| formula | space group | system | theory | remark | result |
|---|---|---|---|---|---|
| MgHgBeS3 | P3m1 | (11-20)-oriented surface, 3.9 Å film | HSE06@PBE | - | electron affinity χ 3.12 eV |
| In6P5As | Pmm2 | Ru replacing In (site 4 of 4), 1 in 12 | DFT (PBEsol) | doubtful | total spin magnetic moment of the cell 0.223 μB; largest local magnetic moment (spin contribution) 0.083 μB |